Calculated properties

a 3-atom Rh cluster on bare TiN(100), lowest form found, unreacted with the surface | r²SCAN+rVV10 (remark: this method missed its lab check) | binding energy per atom relative to isolated adatoms (positive = bound) 0.49 eV | energy required to detach a single atom from the cluster onto the bare surface as an isolated adatom 0.80 eV | formation energy per atom with respect to bulk metal 1.54 eV | average energy per atom needed to remove all atoms of the cluster from the surface to vacuum as free atoms 4.25 eV
a 2-atom Ir cluster on Si(111), with one CH3 on each top Si atom, lowest form found, unreacted with the surface | HSE06+D3(BJ)//r²SCAN+rVV10 (remark: the same calculation in r2SCAN+rVV10 missed its lab check; may include a change of the surface itself; an atom lies within the surface; includes the cost of raising sunken adatoms to the surface; rests on an intact structure that is metastable against reacting with the surface) | binding energy per atom relative to isolated adatoms (positive = bound) -1.30 eV | energy required to detach a single atom from the cluster onto the bare surface as an isolated adatom -2.61 eV
In_n (n = 2) on O-precovered Ru(0001) (¼ ML O in hcp hollows, 2×2 periodicity), most stable structure located, not reacted with the substrate | PBEsol (remark: the same calculation in r2SCAN+rVV10 missed its lab check) | binding energy per atom relative to isolated adatoms (positive = bound) 0.11 eV | energy required to detach a single atom from the cluster onto the bare surface as an isolated adatom 0.21 eV | average energy per atom needed to remove all atoms of the cluster from the surface to vacuum as free atoms 3.21 eV
Au cluster (n = 2) deposited on α-cristobalite SiO2(101) with 4.9 Q³ (single) silanols per nm², most stable structure located, not reacted with the substrate | rev-vdW-DF2 (remark: the same calculation in r2SCAN+rVV10 missed its lab check) | binding energy per atom relative to isolated adatoms (positive = bound) 1.37 eV | energy required to detach a single atom from the cluster onto the bare surface as an isolated adatom 2.75 eV | formation energy per atom with respect to bulk metal 1.63 eV | average energy per atom needed to remove all atoms of the cluster from the surface to vacuum as free atoms 1.74 eV
4-atom Cu cluster on β-Si3N4(10-10) with 4.5 NH2 and 4.5 NH per nm², most stable structure located, not reacted with the substrate | HSE06+D3(BJ)//r²SCAN+rVV10 (remark: the same calculation in r2SCAN+rVV10 missed its lab check; may include a change of the surface itself) | binding energy per atom relative to isolated adatoms (positive = bound) 1.14 eV | average energy per atom needed to remove all atoms of the cluster from the surface to vacuum as free atoms 2.13 eV | fragmentation energy, N → 2 + 2 atoms, both fragments adsorbed 0.82 eV
a 6-atom Al cluster on monolayer 1T-PtSe2, lowest form found, unreacted with the surface | HSE06+D3(BJ)//r²SCAN+rVV10 (remark: the same calculation in r2SCAN+rVV10 missed its lab check; a larger cell may hold a lower, longer shape; rests on an intact structure that is metastable against reacting with the surface) | binding energy per atom relative to isolated adatoms (positive = bound) 0.77 eV | average energy per atom needed to remove all atoms of the cluster from the surface to vacuum as free atoms 2.72 eV | fragmentation energy, N → 4 + 2 atoms, both fragments adsorbed 2.05 eV
W_4 on ML 1T-HfS2, most stable structure located, not reacted with the substrate | PBEsol (remark: the same calculation in r2SCAN+rVV10 missed its lab check; rests on an intact structure that is metastable against reacting with the surface; a cluster reacted with the surface in this method; the flat form isn't level) | binding energy per atom relative to isolated adatoms (positive = bound) 0.49 eV | energy required to detach a single atom from the cluster onto the bare surface as an isolated adatom 1.63 eV | formation energy per atom with respect to bulk metal 2.97 eV | average energy per atom needed to remove all atoms of the cluster from the surface to vacuum as free atoms 6.17 eV | fragmentation energy, N → 2 + 2 atoms, both fragments adsorbed 3.88 eV
Cu_5/c-TaN(100) (clean surface, distorted cubic substrate), most stable structure located, not reacted with the substrate | RPBE (remark: the same calculation in r2SCAN+rVV10 missed its lab check; a soft, vacancy-free slab, unlike the real crystal; the flat form isn't level) | binding energy per atom relative to isolated adatoms (positive = bound) 0.53 eV | energy required to detach a single atom from the cluster onto the bare surface as an isolated adatom 0.63 eV | formation energy per atom with respect to bulk metal 0.79 eV | average energy per atom needed to remove all atoms of the cluster from the surface to vacuum as free atoms 2.25 eV | fragmentation energy, N → 3 + 2 atoms, both fragments adsorbed 1.08 eV